Ir2VGa (I4/mmm, #139)
functional: r2SCAN
mean net atomic charge of Ir from Bader analysis: -0.99 e
mean net atomic charge of V from Bader analysis: 1.33 e
mean net atomic charge of Ga from Bader analysis: 0.64 e

Ag2InGa6 (C2/m, #12)
functional: r2SCAN
mean net atomic charge of Ag from Bader analysis: -0.33 e
mean net atomic charge of In from Bader analysis: 0.31 e
mean net atomic charge of Ga from Bader analysis: 0.06 e

BiNi2Te3 (R-3m, #166)
functional: r²SCAN+rVV10
mean net atomic charge of Bi from Bader analysis: 0.37 e
mean net atomic charge of Ni from Bader analysis: -0.05 e
mean net atomic charge of Te from Bader analysis: -0.09 e

Ca2Pd6As (C2/m, #12)
functional: r2SCAN
mean net atomic charge of Ca from Bader analysis: 1.40 e
mean net atomic charge of Pd from Bader analysis: -0.46 e
mean net atomic charge of As from Bader analysis: -0.03 e

AmMoN3 (C2/c)
functional: r2SCAN
mean net atomic charge of Am from Bader analysis: 1.93 e
mean net atomic charge of Mo from Bader analysis: 2.21 e
mean net atomic charge of N from Bader analysis: -1.38 e

Cs2RhU3O12 (R-3m, #166)
functional: r2SCAN
mean net atomic charge of Cs from Bader analysis: 0.92 e
mean net atomic charge of Rh from Bader analysis: 1.78 e
mean net atomic charge of U from Bader analysis: 3.02 e
mean net atomic charge of O from Bader analysis: -1.06 e

Yb2Au3Sn2 (R-3m, #166)
functional: r2SCAN
mean net atomic charge of Yb from Bader analysis: 1.47 e
mean net atomic charge of Au from Bader analysis: -1.05 e
mean net atomic charge of Sn from Bader analysis: 0.10 e

KZnSbSe3 (P2_1/m, #11)
functional: r²SCAN+rVV10
mean net atomic charge of K from Bader analysis: 0.82 e
mean net atomic charge of Zn from Bader analysis: 0.77 e
mean net atomic charge of Sb from Bader analysis: 1.07 e
mean net atomic charge of Se from Bader analysis: -0.89 e